Computed values

- PtSTe (Cm), uniaxial strain ε = -1.5% along [010]: DFT (PBEsol) lattice constant a 10.53 Å, lattice constant b 7.468 Å, lattice constant c 8.455 Å, density 9.086 g/cm³, mean distance to the nearest neighbour 2.482 Å, shortest distance from Te to its first shell of neighbours 2.618 Å
- titanium hafnium niobium silicide (TiHf2NbSi4) (Pmmm), biaxially strained by +1.6% in the (100) plane: DFT (PBEsol) lattice constant a 3.657 Å, lattice constant b 4.611 Å, lattice constant c 7.671 Å, density 7.831 g/cm³, mean distance to the nearest neighbour 2.622 Å, shortest distance from Si to its first shell of neighbours 2.581 Å
- HfNb2VC4 (R3m): DFT (PBE) lattice constant a 3.151 Å, lattice constant c 30.71 Å, density 8.741 g/cm³, mean distance to the nearest neighbour 2.206 Å, shortest distance from Nb to its first shell of neighbours 2.225 Å, longest distance from Nb to its first shell of neighbours 2.242 Å
- L11 NiCu, uniaxial strain ε = -2.4% along [1-100]: DFT (LDA) lattice constant a 2.405 Å, lattice constant c 12.10 Å, density 9.871 g/cm³, mean distance to the nearest neighbour 2.405 Å, shortest distance from Cu to its first shell of neighbours 2.405 Å, longest distance from Cu to its first shell of neighbours 2.472 Å
- ordered AlTe0.25Se0.25S0.5 (P3m1), uniaxial strain ε = +1% along [11-20]: PBE+D3(BJ) lattice constant a 3.729 Å, lattice constant c 16.11 Å, density 3.220 g/cm³, mean distance to the nearest neighbour 2.439 Å, shortest distance from S to its first shell of neighbours 2.363 Å, longest distance from S to its first shell of neighbours 2.374 Å
- ordered Mg0.75Cd0.125Zn0.125O (P2/m), biaxially strained by +0.5% in the (010) plane: DFT (r2SCAN) lattice constant a 5.266 Å, lattice constant b 3.010 Å, lattice constant c 10.14 Å, density 4.735 g/cm³, mean distance to the nearest neighbour 2.111 Å, shortest distance from Cd to its first shell of neighbours 2.276 Å
- Mo3ReS6Se2 (P3m1): PBE+D3(BJ) lattice constant a 3.189 Å, lattice constant c 24.21 Å, density 6.417 g/cm³, mean distance to the nearest neighbour 2.419 Å
- wurtzite InN (P6_3mc): DFT (LDA) lattice constant a 3.498 Å, lattice constant c 5.655 Å, density 7.139 g/cm³, mean distance to the nearest neighbour 2.133 Å [measured: a = 3.533, c = 5.692 Å, density 6810 kg/m³ (wurtzite, 300 K)]